Calculated properties

Within HSE06, beryllium substituting for aluminum in cubic ordered In0.25Al0.75As (P-43m) (an ordered alloy) is found to have a minimum Be–As interatomic distance in charge state -1 of 2.32 Å and an off-center displacement of Be (charge state -1) of 0.00 Å.